Computed values

## NaBaTiBiO6 in F-43m, at 12 GPa
PBE0 results
calculated band gap: 3.35 eV

## HgZn3Se2Te2 in P3m1
PBEsol+U results
volume: 26.2 Å³ per atom

## AlInSiGeO7 in P1
DFT (LDA) results
remark: doubtful: it includes the strain energy of another functional's geometry
formation energy: -2.60 eV per atom

## SrSn3O4 in Cm
rev-vdW-DF2 results
mean distance from the Sr site to its 5 nearest neighbours: 2.493 Å

## Y2InN3 in P-3m1
PET-OMat-S (machine-learned potential) results
bulk modulus: 152 GPa

## TiV3O8 in C2/m, +2.25% [100]/[010] shear strain
MS2 results
magnetic moment: 0.25 μB per atom

## HfNb2WN4 in Pmm2
DFT-PBEsol results
formation energy: -1.23 eV per atom

## Mg3ZnCd2S3Se3 in Cm
DFT-PBE results
calculated smallest direct gap: 1.648 eV